First-principles data

r2SCAN meta-GGA gives the (001) arsenopyrite-type RhSb2 surface a surface formation energy of 0.94 J/m2. r²SCAN's bands fitted to HSE06's (with spin-orbit coupling) predicts that Zn5Rb2As4 (#63) has an Eg used (HSE06+SOC) of 0.97 eV. r²SCANh gives NbCsS5 (#14) a net magnetic moment μ of 0.00 μB per atom. r2SCAN meta-GGA gives In3Y7N2 (#65) a net magnetic moment μ of 0.00 μB per atom. r2SCAN meta-GGA predicts that CdZn4O5 (P3m1) has a V/N of 12.6 Å³/atom. r2SCAN meta-GGA gives CoNb4P (#124) a volumetric mass density of 8.18 g/cm3, an E_hull (compound itself excluded from the hull) of 76 meV per atom, an E_coh per atom of 6.07 eV/atom and a D(EF) of 0.76 per eV per atom. In experiments on it, the density is 8.2 g/cm³ (Nb4CoSi type, X-ray density, X-ray diffraction). r²SCAN+U gives FeLi4SbO6 (#5) a maximum longitudinal piezoelectric strain coefficient of 1.2 pC/N, a maximum longitudinal piezoelectric stress coefficient of 0.13 C m⁻², a largest transverse piezoelectric stress coefficient e31,f of a film clamped in plane of 0.15 C m⁻², a dh of 0.2 pC/N, a minimum principal piezoelectric strain coefficient for a field along the polar axis of -0.6 pC/N and a max. piezoelectric shear coefficient d_shear of 4.1 pC/N. r2SCAN meta-GGA predicts that ThCr2Si2-type Co2BaAs2 has a V/N of 19.8 Å³/atom. r2SCAN meta-GGA predicts that the (101) WHoC2 surface (#62) has an electron work function of 2.71 eV. r2SCAN meta-GGA predicts that KCa3Pd8 (R3m) has a ΔHf of -0.57 eV/atom. HSE06 hybrid DFT predicts that Ag2MgGeS4 (Pc) has a V/N of 22.7 Å³/atom. r2SCAN meta-GGA gives Ti2Cu (I4/mmm) a rigidity modulus of 61 GPa and a Young's modulus E of 158 GPa. r2SCAN meta-GGA gives CoTm3Si2 (#62) (remark: 4f moments left out) a net magnetic moment μ of 0.03 μB per atom. r2SCAN meta-GGA predicts that Ir2DySi2 (#129) has a ΔHf of -1.15 eV/atom. r2SCAN meta-GGA predicts that Sc2MgHf (Pmm2) (remark: the magnetic order is undecided) has a net magnetic moment μ of 0.00 μB per atom. r²SCAN+rVV10, quasi-harmonic to first order gives InLa2Te (#63) a r2SCAN average linear TEC in the range 300–1000 K of 11.1 ppm/°C, an αV BT (300 K, r²SCAN) of 1.77 MPa/K, a mode-averaged Gruneisen parameter ⟨γ⟩ at T = 300 K (vdW-corrected r2SCAN) of 1.434 and a direction-averaged linear expansion coefficient αL(300 K) computed with the r2SCAN functional of 10.8 ppm/°C. anisotropic Eliashberg theory in r²SCAN gives ZrYN2 (#166) an anisotropic Eliashberg Tc with the r2SCAN functional (incl. SOC correction, if any) of 2.0 K. r2SCAN meta-GGA predicts that Hf3C2S (#194) has a net magnetic moment μ of 0.00 μB per atom. r2SCAN meta-GGA predicts that Nb7Ta3 (#12) has a V/N of 18.0 Å³/atom. r2SCAN meta-GGA gives ZrCaGe2O7 (#5) a net magnetic moment μ of 0.00 μB per atom. r2SCAN meta-GGA predicts that Ba2RhC2 (P-3m1) has a V/N of 23.6 Å³/atom. r²SCANh gives Ti2RaO5 (#62) a calculated lowest direct bandgap of 4.47 eV, a calculated band gap in the presence of spin-orbit coupling of 4.19 eV, a volumetric mass density of 5.92 g/cm3 and an E_hull (compound itself excluded from the hull) of -10 meV per atom. r2SCAN meta-GGA predicts that W4NbSi10 (#139) has a compression modulus of 223 GPa. r²SCAN+rVV10 predicts that ZnScY (#62) has a V/N of 22.8 Å³/atom. HSE06 hybrid DFT predicts that TiSn2O6 (P42/mnm) has a ΔHf of -2.15 eV/atom. Boltzmann equation in r²SCAN, with Mg's mass set to 63.5 gives InMg2AgS4 (#31) (temperature: 300, mass of: Mg, mass: 63.5) an off-diagonal share of the phonon thermal conductivity at 300 K from r2SCAN Boltzmann transport with one atomic species assigned a different mass of 3.73 %, a four-phonon contribution to the total scattering rate of heat-carrying phonons at 300 K with one element's mass modified (BTE, r2SCAN) of 24.5 %, a mean free path above which phonons carry half of the heat at 300 K (Boltzmann transport equation, r²SCAN, altered mass for one element) of 84.8 nm, a κph,a (300 K, r2SCAN BTE, modified mass for one atomic species) of 3.11 W/(m K), a κl,b (300 K, BTE, r2SCAN, mass substitution on one element) of 2.60 W/(m K) and a r²SCAN Boltzmann transport lattice thermal conductivity κ_lat along c at 300 K with an artificial mass for one element of 3.10 W/(m K). r²SCAN+rVV10 predicts that HgLi2SiTe4 (#121) has a volumetric mass density of 5.22 g/cm3, an E_hull (compound itself excluded from the hull) of 12 meV per atom and an E_coh per atom of 2.87 eV/atom. r²SCANh predicts that SnDy2S5 (#55) has a ΔHf of -1.70 eV/atom. DFT (PBEsol) gives Sc4GeTe3 (Cmmm) a compression modulus of 72 GPa. r²SCAN+rVV10 gives Cu2KSe2 (#139) a volumetric mass density of 5.15 g/cm3, an E_hull (compound itself excluded from the hull) of -28 meV per atom, an E_coh per atom of 3.56 eV/atom and a D(EF) of 0.50 per eV per atom. r²SCAN+rVV10 predicts that the (112) OsRu2V5 surface (#139) has a surface formation energy of 3.61 J/m2. r2SCAN meta-GGA gives Mn7GeN2 (#123) a rigidity modulus of 65 GPa and a Young's modulus E of 163 GPa.